First-principles data

Li2AcAlTe3S (space group Cm, monoclinic) was studied in r2SCAN, where its effective mass of electrons equals 0.50 m_0.